DFT results

## Se adsorbed on free-standing single-layer 2H-MoS2
dielectric-dependent range-separated hybrid r2SCAN results
remark: a charge is only barely stable
stable defect charge q (EF = midgap): 0.00 e
highest thermodynamically stable charge state: 1 e
most negative stable charge state: 0.00 e

## an adatom of O on free-standing monolayer phosphorene
HSE06 results
stable defect charge q (EF = midgap): 0.00 e
one and only stable charge state: 0.00 e

## Ta adsorbed on free-standing single-layer 2H-WSe2
HSE06 results
stable defect charge q (EF = midgap): 0.00 e
highest thermodynamically stable charge state: 1 e
most negative stable charge state: -1 e

## GaTe (monolayer, free-standing), defect: V_Te
r2SCAN+rVV10 results
stable defect charge q (EF = midgap): 0.00 e

## As/arsenene (adatom on a free-standing β-phase monolayer)
dielectric-dependent range-separated hybrid r2SCAN results
stable defect charge q (EF = midgap): 0.00 e
highest thermodynamically stable charge state: 1 e
most negative stable charge state: -1 e

## Pd on S's site in free-standing monolayer PdS2 (pentagonal)
dielectric-dependent range-separated hybrid r2SCAN results
stable defect charge q (EF = midgap): 0.00 e
highest thermodynamically stable charge state: 0.00 e
most negative stable charge state: -1 e

## Pt_Se defect in a free-standing 2H-MoSe2 monolayer
rev-vdW-DF2 results
stable defect charge q (EF = midgap): 0.00 e

## Rh-for-Pt substitution in a freestanding 1T-phase PtS2 monolayer
r2SCAN+rVV10 results
stable defect charge q (EF = midgap): -1 e